Simulation summary

Formula; Symmetry; Method; Reflectivity at 450 nm [%]; Reflectivity at 550 nm [%]; Reflectivity at 633 nm [%]; Reflectivity at 650 nm [%]
IrScSb; Pnma; r²SCAN; 42; 42; 40; 42
Ag3Zr4; I4/mmm; r²SCAN; 61; 57; 56; 56
HfMnRuPt; F-43m; r²SCAN; 46; 49; 48; 49
AlZnTi4O2; P-6m2; r²SCAN; 50; 54; 57; 58
Pd9HfMg2; P4/mmm; r²SCAN; 64; 64; 52; 51
La2Al2Se; R-3m; r2SCAN+rVV10; 40; 44; 49; 50
Pt2Ni2La3Ge4; Immm; r²SCAN; 43; 37; 41; 42
NiPdGa; Cm; r²SCAN; 52; 58; 62; 62